Task: estimate the HSE06+BSE result for HfBa<sub>2</sub>O<sub>4</sub> (I4/mmm).
Answer: refractive index at 589 nm with excitons 2.143

Q: What does DFT (LDA) give for Sn<sub>2</sub>Ge<sub>2</sub>STe<sub>3</sub> (R3m) (-1.5% biaxial strain parallel to (0001)) (remark: doubtful: the gap is so narrow that the bands may be crossed or inverted)?
A: The calculated smallest direct gap is 0.293 eV.

Task: estimate the DFT-PBEsol result for Nb<sub>3</sub>Ta<sub>2</sub>Ti (P4/mmm) (remark: without LO-TO splitting).
Answer: top optical phonon 209 cm-1

Q: What does HSE12s give for AlIr (P4/mmm)?
A: The density of states within about 0.4 eV of the Fermi level is 0.227 states/eV per atom.